Simulation summary

Y5RuCu4, (110)-oriented film, about 7 Å thick
functional: HSE06
electronic DOS in a window of about ±0.2 eV centered on the Fermi energy: 0.609 states/eV per atom

Mn2Fe3Co2, (110)-oriented film, about 11 Å thick (on the ordered crystal's own axes), with Pt for the outermost Co
functional: WC
electronic DOS in a window of about ±0.2 eV centered on the Fermi energy: 1.274 states/eV per atom
spin polarization near the Fermi level: 1.31 %
largest on-site spin moment: 2.671 μB

(010)-oriented Sc3RhCo2Ge3 surface (Amm2, orthorhombic), 16.6 Å film
functional: r²SCAN
γ_surf: 2.14 J/m²

Y3CTe (Cmcm, orthorhombic)
functional: r²SCAN
electronic DOS in a window of about ±0.4 eV centered on the Fermi energy: 0.694 states/eV per atom